Ag2CuInS4 [I-4], neutral Ag vacancy (site 2 of 2), 32-atom cell by r2SCAN meta-GGA → mean outward NN displacement Δr around the defect -0.105 Å, displacement d_max of the most displaced host atom 0.107 Å
Co2GaGe [Fm-3m], neutral Ge vacancy, 32-atom cell by r2SCAN meta-GGA → mean outward NN displacement Δr around the defect 0.076 Å, displacement d_max of the most displaced host atom 0.123 Å
Sn7Ge9 [P3m1], neutral Ge vacancy (site 3 of 9), simulation box of 48 atoms by r2SCAN meta-GGA → mean outward NN displacement Δr around the defect -0.447 Å, displacement d_max of the most displaced host atom 0.604 Å
Cd6HgS3Te4 [R3m], neutral Cd vacancy (site 4 of 6), 42-atom cell by GGA-PBEsol → mean outward NN displacement Δr around the defect -0.081 Å, displacement d_max of the most displaced host atom 0.505 Å
Al3Ga5P8 [Pm], neutral P vacancy (site 3 of 8), simulation box of 32 atoms by r2SCAN meta-GGA → mean outward NN displacement Δr around the defect -0.113 Å, displacement d_max of the most displaced host atom 0.337 Å
SnPb5Se3Te3 [Cm], neutral Se vacancy (site 1 of 3), simulation box of 36 atoms by r2SCAN meta-GGA → mean outward NN displacement Δr around the defect -0.077 Å, displacement d_max of the most displaced host atom 0.494 Å
Ga2Cu7Ca3 [C2/m], neutral antisite Cu on the Ga sublattice, simulation box of 36 atoms by r2SCAN meta-GGA → mean outward NN displacement Δr around the defect -0.015 Å, displacement d_max of the most displaced host atom 0.080 Å
VMoS3Se [Pmm2], neutral antisite Se on the S sublattice (site 3 of 3), simulation box of 24 atoms by r2SCAN+D3(BJ) → mean outward NN displacement Δr around the defect 0.035 Å, displacement d_max of the most displaced host atom 0.036 Å
CsBiO2 [C2/c], neutral O vacancy, 32-atom cell by HSE06 hybrid DFT → mean outward NN displacement Δr around the defect -0.041 Å, displacement d_max of the most displaced host atom 0.185 Å
In5Ba3 [P63/mmc], neutral Ba vacancy (14-fold site), simulation box of 32 atoms by r2SCAN meta-GGA → mean outward NN displacement Δr around the defect -0.085 Å, displacement d_max of the most displaced host atom 0.509 Å
Hf2SnGeO8 [Pmmm], neutral O vacancy (site 1 of 6), 24-atom cell by r2SCAN meta-GGA → mean outward NN displacement Δr around the defect -0.141 Å, displacement d_max of the most displaced host atom 0.717 Å
CaLa3Te4 [Cmmm], neutral Te vacancy (next to 2 Ca and 4 La), 32-atom cell by r2SCAN meta-GGA → mean outward NN displacement Δr around the defect -0.057 Å, displacement d_max of the most displaced host atom 0.110 Å
Ga2BP3 [P3m1], neutral P vacancy (next to 3 B and 1 Ga), simulation box of 24 atoms by r2SCAN meta-GGA → mean outward NN displacement Δr around the defect 0.698 Å, displacement d_max of the most displaced host atom 0.954 Å
CaLa2CBi [P4/mmm], neutral Bi vacancy, 30-atom cell by r2SCAN meta-GGA → mean outward NN displacement Δr around the defect 0.008 Å, displacement d_max of the most displaced host atom 0.484 Å
Rh3HfGe2 [P63/mmc], neutral Rh vacancy (14-fold site), simulation box of 36 atoms by r2SCAN meta-GGA → mean outward NN displacement Δr around the defect -0.021 Å, displacement d_max of the most displaced host atom 0.080 Å
LiK2As [Cmcm], neutral antisite As on the Li sublattice, simulation box of 32 atoms by r2SCAN meta-GGA → mean outward NN displacement Δr around the defect -0.027 Å, displacement d_max of the most displaced host atom 0.346 Å